vdW-DF3-opt2 gives Pt4GeSi (P4mm) a density of states within about 0.2 eV of the Fermi energy of 0.198 states/eV per atom. rSCAN predicts that dihafnium sulfide (P6_3/mmc, No. 194) (biaxially strained by -0.75% in the (0001) plane) (remark: doubtful) has a density of states within about 0.2 eV of the Fermi energy of 0.449 states/eV per atom. r²SCAN predicts that CoZn2 (P-3m1) has a density of states within about 0.2 eV of the Fermi energy of 0.522 states/eV per atom, a ⟨vF⟩ of 4.112 10⁵ m/s, a spin polarisation near the Fermi level of -48.37 % and a largest atomic spin magnetic moment of 1.679 Bohr magnetons. PBEsol predicts that Ag3Cu (P6_3/mmc, No. 194) (at the lattice parameters of Pt3Cu) has a density of states within about 0.2 eV of the Fermi energy of 0.316 states/eV per atom. r2SCAN+SOC gives WRu5N3 (P3m1) a density of states within about 0.2 eV of the Fermi energy of 0.980 states/eV per atom. rev-vdW-DF2 gives LaNi2Ge (R-3m, No. 166) (remark: doubtful: the average over energy may be far from the value at the Fermi level itself, and can even change the other way) a density of states within about 0.2 eV of the Fermi energy of 0.731 states/eV per atom. PBEsol gives MnPbAl2 (I4/mmm) (on the lattice of MnGaAl2) a density of states within about 0.2 eV of the Fermi energy of 0.721 states/eV per atom, a ⟨vF⟩ of 3.057 10⁵ m/s, a spin polarisation near the Fermi level of -30.30 % and a largest atomic spin magnetic moment of 1.924 Bohr magnetons. r²SCAN gives Ru2Cu (I4/mmm, No. 139) a density of states within about 0.2 eV of the Fermi energy of 0.708 states/eV per atom, a ⟨vF⟩ of 5.193 10⁵ m/s, a polarization-averaged intraband plasma energy of 6.532 eV, a ħω_p,ab of 7.162 eV, a ħω_p,c of 5.042 eV and an orientation-averaged ρλ product of 6.853 10⁻¹⁶ Ω m². rSCAN gives TiW (P4/nmm, No. 129) a density of states within about 0.2 eV of the Fermi energy of 1.341 states/eV per atom and a ⟨vF⟩ of 3.294 10⁵ m/s. r2SCAN+SOC gives Mo2Rh3Ag3 (Amm2, No. 38) a density of states within about 0.2 eV of the Fermi energy of 0.878 states/eV per atom. TM gives La2GaTe (P4/mmm, No. 123) a density of states within about 0.2 eV of the Fermi energy of 0.776 states/eV per atom and a ⟨vF⟩ of 3.310 10⁵ m/s. LDA predicts that AgCuAl2 (I4/mmm, No. 139) (at the lattice parameters of AgCuZn2) has a density of states within about 0.2 eV of the Fermi energy of 0.372 states/eV per atom and a ⟨vF⟩ of 8.758 10⁵ m/s. PBEsol gives Cd2Al (P-62m) (on the lattice of Ag2Al) (remark: doubtful) a density of states within about 0.2 eV of the Fermi energy of 0.447 states/eV per atom. mBEEF gives TaRh2Ga (I4/mmm, No. 139) (at the lattice parameters of HfRh2Ga) a density of states within about 0.2 eV of the Fermi energy of 0.596 states/eV per atom and a ⟨vF⟩ of 2.940 10⁵ m/s. LDA predicts that BaCa2Y (P4/mmm) has a density of states within about 0.2 eV of the Fermi energy of 1.417 states/eV per atom and a ⟨vF⟩ of 1.717 10⁵ m/s. SCAN gives Sc2HfIr2 (P-3m1) a density of states within about 0.2 eV of the Fermi energy of 0.536 states/eV per atom. PBEsol gives Ti2Mo2GeSi (P4mm) (on the lattice of Ti2V2GeSi) a density of states within about 0.2 eV of the Fermi energy of 0.607 states/eV per atom, a polarization-averaged intraband plasma energy of 4.891 eV, a ħω_p,ab of 5.543 eV, a ħω_p,c of 3.211 eV, an orientation-averaged ρλ product of 10.50 10⁻¹⁶ Ω m² and an in-plane ρ0 × λ (⊥ c) of 8.601 10⁻¹⁶ Ω m². HSE06 gives Ca2Rh3 (Immm) a density of states within about 0.2 eV of the Fermi energy of 0.378 states/eV per atom, a spin polarisation near the Fermi level of -12.37 % and a largest atomic spin magnetic moment of 0.612 Bohr magnetons. r2SCAN+SOC gives EuAg2GaGe (I4mm) a density of states within about 0.2 eV of the Fermi energy of 1.046 states/eV per atom, a largest atomic spin magnetic moment of 6.409 Bohr magnetons and a largest absolute orbital contribution to an atom's magnetic moment of 0.420 Bohr magnetons. PBEsol gives C15 NbCr2 (Fd-3m) a density of states within about 0.2 eV of the Fermi energy of 1.168 states/eV per atom. SG4 predicts that HgCu4 (I4/m, No. 87) (under uniaxial strain of +1% in the [110] direction) has a density of states within about 0.2 eV of the Fermi energy of 0.286 states/eV per atom, a strain energy of 0.223 meV/atom and a σ_uniaxial (tensile > 0) of 0.778 GPa. optB88-vdW predicts that TaCo5 (Cmmm, No. 65) (at the lattice parameters of TaRh5) has a density of states within about 0.2 eV of the Fermi energy of 1.339 states/eV per atom, a spin polarisation near the Fermi level of -64.55 % and a largest atomic spin magnetic moment of 1.541 Bohr magnetons. HSE06 predicts that PtPd2In (P4/mmm) has a density of states within about 0.2 eV of the Fermi energy of 0.441 states/eV per atom and a ⟨vF⟩ of 6.166 10⁵ m/s. revTPSS predicts that MgScTi (P3m1, No. 156) has a density of states within about 0.2 eV of the Fermi energy of 1.062 states/eV per atom and a ⟨vF⟩ of 1.570 10⁵ m/s. HSE06 gives TaMo5 (Cmmm) (-1% biaxial strain in the (001) plane) a density of states within about 0.2 eV of the Fermi energy of 0.413 states/eV per atom, a strain energy of 4.344 meV/atom and an average in-plane stress (tensile positive) of -4.127 GPa. LDA predicts that ordered Hf0.5Zr0.5Au (Pmmm, No. 47) has a density of states within about 0.2 eV of the Fermi energy of 1.006 states/eV per atom and a ⟨vF⟩ of 4.912 10⁵ m/s. r²SCAN gives NbZrCN (R3m, No. 160) (at the lattice parameters of VZrCN) a density of states within about 0.2 eV of the Fermi energy of 0.292 states/eV per atom and a ⟨vF⟩ of 7.524 10⁵ m/s. HSE06 predicts that LaCdSi (P6_3/mmc, No. 194) has a density of states within about 0.2 eV of the Fermi energy of 0.588 states/eV per atom, a Voigt–Reuss–Hill shear modulus of 47.53 GPa, an aggregate Young's modulus Y (VRH) of 116.5 GPa, an elastic constant C11 of 155.0 GPa, an elastic constant C12 of 50.00 GPa and an elastic constant C13 of 41.79 GPa. HSEsol gives Hf4C2AsTe (P-6m2) a density of states within about 0.2 eV of the Fermi energy of 0.231 states/eV per atom. WC gives Ag5Al (P4/mmm, No. 123) (pressure: 6 GPa) a density of states within about 0.2 eV of the Fermi energy of 0.283 states/eV per atom. HSE06 gives WPtAgAl (F-43m, No. 216) a density of states within about 0.2 eV of the Fermi energy of 0.888 states/eV per atom and a ⟨vF⟩ of 2.603 10⁵ m/s. r2SCAN+rVV10 predicts that ZnNiP (I4/mmm, No. 139) has a density of states within about 0.2 eV of the Fermi energy of 0.209 states/eV per atom.